* WCp2H2 adsorbed on hydroxylated α-Al2O3(0001), with 15.3 bridging OH per nm², 0.73 intact molecules per nm²: rev-vdW-DF2//r2SCAN+rVV10 (remark: not checked against measurements) adsorption energy (negative if bound) -0.85 eV
* one Sn atom on a free-standing octahedral (1T) SnS2 monolayer missing one S atom from the upper face and a nearest S atom from the lower face: r2SCAN+rVV10 (remark: not checked against measurements) barrier to pass through the sheet from its deepest site 2.08 eV
* Si0.5Ge0.5(100)(2×1) at 1 ML H coverage (one H on each dimer atom), reaction Si-H* + Ge2H6 → Si-GeH2(GeH3)* + H2, surface cell area 1.22 nm², p = 10 Pa: transition-state theory on optB88-vdW//r2SCAN+rVV10 (remark: r2SCAN+rVV10 missed its lab check on sticking probabilities; one random arrangement of the alloy; with estimated vibrations) log10 of the net rate per site in s⁻¹, ignoring competing reactions (150 °C) -17.8, log10 of the net rate per site in s⁻¹, ignoring competing reactions (250 °C) -14.2, log10 of the net rate per site in s⁻¹, ignoring competing reactions (350 °C) -11.8, log10 of the net rate per site in s⁻¹, ignoring competing reactions (450 °C) -10.0
* anatase TiO2 with 2 Y for Ti and 1 O vacancy in 24 formula units, lowest arrangement found, stress-free: PBEsol (remark: the same calculation in r2SCAN+rVV10 missed its lab check; the rutile cell can't hold a distortion that may lower it; these methods wrongly put other TiO2 phases below rutile) energy relative to the rutile phase -65.9 meV per formula unit
* wurtzite Al0.67Sc0.33N with B on 16.7% of the cation sites, (0001) film at +2% biaxial strain, one quasi-random Al24Sc16B8N48 cell: r2SCAN+rVV10 (remark: this method missed its lab check) electromechanical coupling kt² 23.9 %
* amorphous InGaZnO4, Zn atom (bonded to 4 O; 2.67 Å from the defect) at interstitial H (charge -1; as a hydroxyl; nearest metals Zn at 2.6 Å, Zn at 2.7 Å, In at 2.7 Å, In at 2.9 Å and Zn at 3.4 Å): HSE06 on r2SCAN geometries (remark: such values missed their lab check; a learned potential made the glass; it may ionize in a larger cell; metals trap two of the electrons, and in HSE06 such forms are almost never as stable as charge +1) quadrupole coupling C_Q of ⁶⁷Zn -18.8 MHz
* Si(001)-2×1 with all other surface sites capped by H, band of the scissor of SiH2 bonded to two Si (one mode per cell) at the reacting site after the step Si2H6(g) → Si2H5* + H* (at the two atoms of one dimer (bare Si and bare Si)), simulation cell of 2.4 nm²: PBEsol (remark: not checked against measurements; the product may have lower forms; rough, from few k-points) infrared intensity (per cell, summed over both in-plane directions) 13 km/mol
* a-MoO3 with 4.1 OH/nm² (Mo native oxide model), reaction O-H* + Hf(MeCp)2Me(OMe) → O-Hf(MeCp)2(OMe)* + CH4 (Hf(MeCp)2Me(OMe) = methoxo(methyl)bis(methylcyclopentadienyl)hafnium), surface cell area 1.46 nm², p = 10 Pa: transition-state theory on optB88-vdW//r2SCAN+rVV10 (remark: r2SCAN+rVV10 missed its lab check on sticking probabilities; a lower, reacted state exists; an electron probably moves on adsorption; an upper limit; from a constrained structure, not a true saddle; one patch of a glass that a learned potential made; with estimated vibrations) log10 of the net rate per site in s⁻¹, ignoring competing reactions (150 °C) 1.5, log10 of the net rate per site in s⁻¹, ignoring competing reactions (250 °C) 0.6, log10 of the net rate per site in s⁻¹, ignoring competing reactions (350 °C) -0.1, log10 of the net rate per site in s⁻¹, ignoring competing reactions (450 °C) -0.7